Simulation summary

orthorhombic Ni3Pd3Ga2 (Pmmm) was studied in HSEsol, where its near-Fermi-level density of states (DOS, window half-width ≈ 0.2 eV) equals 0.193 states/eV per atom, its spin polarisation in the vicinity of the Fermi level equals -15.13 % and its maximum site-projected spin moment equals 0.907 μB.
tetragonal Rh5TlAl4 (P4/mmm) was studied in GGA-PBEsol, where its near-Fermi-level density of states (DOS, window half-width ≈ 0.2 eV) equals 0.270 states/eV per atom, its G_Hill equals 75.31 GPa, its Hill-averaged Young's modulus equals 199.2 GPa, its second-order elastic constant C11 equals 332.4 GPa, its second-order elastic constant C12 equals 107.4 GPa and its second-order elastic constant C13 equals 132.1 GPa.
rhombohedral Ag3Cu2NiBi2 (R3m) was studied in WC, where its near-Fermi-level density of states (DOS, window half-width ≈ 0.2 eV) equals 0.339 states/eV per atom.
LaZn2GaAl (Imm2) (-0.5% biaxial strain in the (001) plane) was studied in rev-vdW-DF2, where its near-Fermi-level density of states (DOS, window half-width ≈ 0.2 eV) equals 0.293 states/eV per atom.
Within LDA, tetragonal Hf2FeZn (P4/mmm) is found to have a near-Fermi-level density of states (DOS, window half-width ≈ 0.2 eV) of 0.634 states/eV per atom, an average band velocity magnitude at EF of 3.013 10⁵ m/s, a spin polarisation in the vicinity of the Fermi level of 25.46 % and a maximum site-projected spin moment of 0.529 μB.
Within LDA, L12 ZrPt3 (Pm-3m) is found to have a near-Fermi-level density of states (DOS, window half-width ≈ 0.2 eV) of 0.168 states/eV per atom and an average band velocity magnitude at EF of 3.732 10⁵ m/s.
Within GGA-PBEsol, tetragonal MnFeZrGe2 (I-4m2) (under biaxial strain of +3% in the (110) plane) is found to have a near-Fermi-level density of states (DOS, window half-width ≈ 0.2 eV) of 0.703 states/eV per atom, a spin polarisation in the vicinity of the Fermi level of -18.96 %, a maximum site-projected spin moment of 2.434 μB and an average of the two in-plane principal stresses (tension taken as positive) of 8.098 GPa.
A two-dimensional crystal of NbO2 was studied in LDA, where its near-Fermi-level density of states (DOS, window half-width ≈ 0.2 eV) equals 0.898 states/eV per atom.
rhombohedral InBiS2 (R-3m) (under biaxial strain of +2.4% in the (0001) plane) was studied in GGA-PBEsol, where its near-Fermi-level density of states (DOS, window half-width ≈ 0.2 eV) equals 0.150 states/eV per atom, its strain energy equals 9.168 meV/atom and its average of the two in-plane principal stresses (tension taken as positive) equals 2.522 GPa.
Within TASK, SrRu2SiP (I4mm) is found to have a near-Fermi-level density of states (DOS, window half-width ≈ 0.2 eV) of 0.410 states/eV per atom.
Within r²SCAN, trigonal PtCo5Ni4 (P3m1) is found to have a near-Fermi-level density of states (DOS, window half-width ≈ 0.2 eV) of 0.895 states/eV per atom, a spin polarisation in the vicinity of the Fermi level of -68.56 % and a maximum site-projected spin moment of 2.026 μB.
Within HSE, W2AlC (P63/mmc) (+2.25% shear strain between [11-20] and [0001]) is found to have a near-Fermi-level density of states (DOS, window half-width ≈ 0.2 eV) of 0.417 states/eV per atom, a strain energy of 3.079 meV/atom and a shear stress σs of 3.266 GPa.